Simulation summary

crystal & space group & case & method & remark & result \\
\hline
alpha-quartz silica & - & sodium–carbon defect pair (Na(i)–C(Si)), charge 0, C1 symmetry, local vibrational mode: the highest of 2, mainly a stretch of O-C & r2SCAN & its lab check passed, but had no case like this & ¹²C→¹³C isotope shift of the harmonic frequency for the defect's C atom -20.8 cm-1; harmonic isotopic shift on replacing ¹⁶O with ¹⁸O at a site 1.32 Å from the defect's C -32.0 cm-1 \\
4H-silicon carbide & P6_3mc & hydrogen–sulfur defect pair (H(i)–S(C)), 4H polytype, charge +1, Cs symmetry, local vibrational mode: the 2nd highest of 3 & r2SCAN & - & deuterium isotopic shift Δν in the harmonic approximation (D substituted for the defect H) -375.4 cm-1; H/D wavenumber ratio in the harmonic approximation on deuteration of the defect 1.355 \\
Si (silicon) & - & hydrogen–carbon defect pair (H(i)–C(Si)), charge -1, C3v symmetry, local vibrational mode: the 3rd highest of 4, 2-fold degenerate & r2SCAN & - & deuterium isotopic shift Δν in the harmonic approximation (D substituted for the defect H) -34.8 cm-1; H/D wavenumber ratio in the harmonic approximation on deuteration of the defect 1.056; ¹²C→¹³C isotope shift of the harmonic frequency for the defect's C atom -18.3 cm-1 \\
monoclinic hafnium oxide & P2_1/c & carbon at an interstitial site (C(i)), charge +2, C1 symmetry, local vibrational mode: the highest of 3 & r2SCAN & its lab check passed, but had no case like this & ¹²C→¹³C isotope shift of the harmonic frequency for the defect's C atom -31.3 cm-1; harmonic isotopic shift on replacing ¹⁶O with ¹⁸O at a site 1.31 Å from the defect's C -18.8 cm-1 \\